Calculated properties

With DFT-r2SCAN, we obtain for a Ga atom (bonded to 4 O; 3.65 Å from the defect) at interstitial H (charge +1; as a hydroxyl; nearest metals In at 2.6 Å, Ga at 2.6 Å, In at 2.7 Å, In at 2.8 Å and In at 3.5 Å) in amorphous oxide of In and Ga in the atomic ratio 2:1 (remark: not checked against measurements; a learned potential made the glass; without the cell's charged background, about 0.2 eV higher per unit of positive charge; with the core hole its sign may differ) an initial-state chemical shift of the Ga 1s binding energy from its mean in the defect-free film of 0.03 eV and a Ga 1s binding energy shift without final-state effects, relative to the same atom in the absence of the defect of 0.01 eV. With DFT-r2SCAN, we obtain for a Ga atom (neighbours O at 1.82, 1.83, 1.90, 2.15 and 2.26 Å; nearest metal Ga at 2.90 Å) in amorphous oxide of In and Ga in the atomic ratio 1:5 (quenched, defect-free, sample ID 7) (remark: not checked against measurements; a learned potential made the glass) an initial-state chemical shift of the Ga 1s binding energy from its mean in the defect-free film of 0.31 eV. With DFT-r2SCAN, we obtain for a Ga atom (bonded to 5 O; to 4 O without the defect; 3.66 Å from the defect) at an O vacancy (charge +2; the missing O was bonded to 1 In and 2 Ga; nearest metals In at 2.4 Å, Ga at 2.9 Å, In at 3.3 Å, Ga at 3.4 Å and Ga at 3.5 Å) in amorphous In-Ga oxide (In:Ga = 1:1) (remark: not checked against measurements; a learned potential made the glass; includes a lasting rearrangement of the glass; without the cell's charged background, about 0.2 eV higher per unit of positive charge; with the core hole its sign may differ) an initial-state chemical shift of the Ga 1s binding energy from its mean in the defect-free film of 0.11 eV and a Ga 1s binding energy shift without final-state effects, relative to the same atom in the absence of the defect of 0.22 eV. Calculations on a Ga atom (bonded to 4 O; 2.53 Å from the defect) at interstitial H (charge +1; as a hydroxyl; nearest metals Ga at 2.5 Å, Ga at 2.6 Å, Ga at 3.1 Å, Ga at 3.4 Å and Ga at 3.5 Å) in amorphous oxide of Ga and Zn in the atomic ratio 5:1 with DFT-r2SCAN (remark: not checked against measurements; a learned potential made the glass; without the cell's charged background, about 0.2 eV higher per unit of positive charge; with the core hole its sign may differ) yield an initial-state chemical shift of the Ga 1s binding energy from its mean in the defect-free film of 0.43 eV and a Ga 1s binding energy shift without final-state effects, relative to the same atom in the absence of the defect of 0.75 eV. Calculations on a Ga atom (bonded to 5 O; 3.58 Å from the defect) at an O vacancy holding one H (charge +1; as H on metal; the missing O was bonded to 3 Ga; nearest metals Ga at 1.9 Å, Ga at 2.0 Å, Ga at 2.4 Å, Ga at 2.8 Å and Ga at 3.6 Å) in Ga2O3 (amorphous) with DFT-r2SCAN (remark: not checked against measurements; a learned potential made the glass; without the cell's charged background, about 0.2 eV higher per unit of positive charge; with the core hole its sign may differ) yield an initial-state chemical shift of the Ga 1s binding energy from its mean in the defect-free film of -0.09 eV and a Ga 1s binding energy shift without final-state effects, relative to the same atom in the absence of the defect of 0.11 eV. Calculations on a Ga atom (bonded to 4 O; 3.19 Å from the defect) at an O vacancy holding two H (charge 0; as two H on metals; the missing O was bonded to 1 In and 2 Ga; nearest metals Ga at 2.0 Å, Ga at 2.2 Å, In at 2.3 Å, Ga at 2.8 Å and Ga at 3.5 Å) in amorphous oxide of In and Ga in the atomic ratio 1:2 with DFT-r2SCAN (remark: not checked against measurements; a learned potential made the glass; with the core hole its sign may differ) yield an initial-state chemical shift of the Ga 1s binding energy from its mean in the defect-free film of -0.05 eV and a Ga 1s binding energy shift without final-state effects, relative to the same atom in the absence of the defect of 0.01 eV. Calculations on a Ga atom (bonded to 4 O; 3.65 Å from the defect) at interstitial H (charge +1; as a hydroxyl; nearest metals Ga at 2.4 Å, Zn at 2.5 Å, Zn at 2.6 Å, Ga at 2.8 Å and Ga at 3.1 Å) in amorphous oxide of Ga and Zn in the atomic ratio 2:1 with DFT-r2SCAN (remark: not checked against measurements; a learned potential made the glass; without the cell's charged background, about 0.2 eV higher per unit of positive charge; with the core hole its sign may differ) yield an initial-state chemical shift of the Ga 1s binding energy from its mean in the defect-free film of 0.42 eV and a Ga 1s binding energy shift without final-state effects, relative to the same atom in the absence of the defect of 0.15 eV. Calculations on a Ga atom (bonded to 4 O; to 6 O without the defect; 3.99 Å from the defect) at interstitial H (charge -1; as a hydroxyl; nearest metals Ga at 2.5 Å, In at 2.7 Å, In at 2.8 Å, In at 3.2 Å and Ga at 3.2 Å) in amorphous In-Ga-Zn oxide (In:Ga:Zn = 1:4:1) with DFT-r2SCAN (remark: not checked against measurements; a learned potential made the glass; metals trap two of the electrons, and in HSE06 such forms are almost never as stable as charge +1; without the cell's charged background, about 0.2 eV higher per unit of positive charge; with the core hole its sign may differ) yield an initial-state chemical shift of the Ga 1s binding energy from its mean in the defect-free film of 0.25 eV and a Ga 1s binding energy shift without final-state effects, relative to the same atom in the absence of the defect of 0.26 eV.